## pristine Mo(110), reaction C8H17S* + H2 → OctSH + H* at a full inhibitor layer of 1-octanethiol (bound by OctSH → C8H17S* + ½ H2; 5.9 per nm²), surface cell area 1.54 nm²
rev-vdW-DF2//r2SCAN+rVV10 results
remark: r2SCAN+rVV10 missed its lab check on layers' densities and losses; a higher saddle may lie on the way
saddle-point energy relative to the isolated reactants: 0.73 eV
highest energy barrier from a minimum lying on the path itself: 1.73 eV

## amorphous HfO2 with 6.7 OH per nm², carrying the product of O-H* + MoCp2H2 → O-MoH(C5H5)2* + H2, reaction MoH(C5H5)2* + H2 → MoH2(C5H5)2* + H* (with that H on an atom that held the fragment), 1.19 nm² cell
HSE06-D3(BJ)//r2SCAN+rVV10 results
remark: not checked against measurements; one patch of a glass that a learned potential made; the saddle may be that of another motion
saddle-point energy relative to the isolated reactants: 1.01 eV

## pristine Cu(111), reaction HfCp(NMe2)3 → Hf(C5H5)(NMe2)2* + NMe2* (HfCp(NMe2)3 = (cyclopentadienyl)tris(dimethylamido)hafnium) at a full inhibitor layer of butyltrihydroxysilane (bound by Si(nBu)(OH)3 → SiC4H11O3* + ½ H2; 5.4 per nm²), surface cell area 1.48 nm²
r2SCAN+rVV10 results
remark: not checked against measurements; a surface atom is drawn up, over an unknown barrier; from a constrained structure, not a true saddle; its electronic state is in doubt; the reference layer relaxed to a lower form
saddle-point energy relative to the isolated reactants: 3.13 eV
activation barrier from the adsorbed state: 3.71 eV
shift of the transition-state energy by the inhibitor, inhibited less uninhibited surface, each at its best site: 3.90 eV

## bare Ru(0001), reaction C3H7O* + H2O → iPrOH + OH* at a full inhibitor layer of isopropanol (bound by iPrOH → C3H7O* + ½ H2; 3.8 per nm²), 1.57 nm² cell
r2SCAN+rVV10 results
remark: this method missed its lab check on layers' densities and losses; a lower path may exist; a structure isn't fully relaxed
saddle-point energy relative to the isolated reactants: 0.00 eV

## bare TiN(100), reaction Ru(tmm)(CO)3 → Ru(tmm)(CO)2* + CO* (Ru(tmm)(CO)3 = tricarbonyl(trimethylenemethane)ruthenium) at a full inhibitor layer of butylsilane (bound by SiH3(nBu) → SiC4H11* + ½ H2; 5.6 per nm²), less one molecule per cell,, 1.78 nm² cell
rev-vdW-DF2//r2SCAN+rVV10 results
remark: not checked against measurements; an unconfirmed saddle
saddle-point energy relative to the isolated reactants: 1.49 eV
activation barrier from the adsorbed state: 1.95 eV
shift of the transition-state energy by the inhibitor, inhibited less uninhibited surface, each at its best site: 1.78 eV

## amorphous SiO2 surface bearing 4.1 OH groups per nm², reaction [C8H17O3P]H* + Hf(NMe2)4 → [C8H17O3P]Hf(NMe2)3* + HNMe2 (Hf(NMe2)4 = tetrakis(dimethylamido)hafnium) at a full inhibitor layer of octylphosphonic acid (bound by OctPO3H2 + OH* → PC8H18O3* + H2O; 4.1 per nm²), surface cell area 1.45 nm²
optB88-vdW//r2SCAN+rVV10 results
remark: not checked against measurements; one patch of a glass that a learned potential made; the slab has a lower form
saddle-point energy relative to the isolated reactants: 0.76 eV
activation barrier from the adsorbed state: 1.86 eV

## pristine W(110), reaction Al(iBu)3 → Al(iBu)2* + iBu* (Al(iBu)3 = triisobutylaluminium) at a full inhibitor layer of butanethiol (bound by BuSH → C4H9S* + ½ H2; 6.1 per nm²), surface cell area 1.48 nm²
optB88-vdW//r2SCAN+rVV10 results
remark: not checked against measurements; from a constrained structure, not a true saddle
saddle-point energy relative to the isolated reactants: 11.00 eV
activation barrier from the adsorbed state: 11.77 eV
shift of the transition-state energy by the inhibitor, inhibited less uninhibited surface, each at its best site: 13.56 eV

## amorphous Si3N4 with 4.3 NH2 and 4.3 NH per nm², reaction N-H* + Hf(NMe2)4 → N-Hf(NMe2)3* + HNMe2 (Hf(NMe2)4 = tetrakis(dimethylamido)hafnium) at a full inhibitor layer of 1,2-ethanedithiol (bound by ethanedithiol + NH2* → C2H5S2* + NH3; 3.4 per nm²), less one molecule per cell,, 1.16 nm² cell
rev-vdW-DF2//r2SCAN+rVV10 results
remark: not checked against measurements; its edge-sharing tetrahedra may be unusually reactive; one patch of a glass that a learned potential made; the reference layer relaxed to a lower form; the slab has a lower form
saddle-point energy relative to the isolated reactants: 1.32 eV
activation barrier from the adsorbed state: 2.12 eV
shift of the transition-state energy by the inhibitor, inhibited less uninhibited surface, each at its best site: 1.95 eV
reaction energy from the separated reactants to the adsorbed products: 0.06 eV
reaction energy from the separated reactants to the separated products: 0.29 eV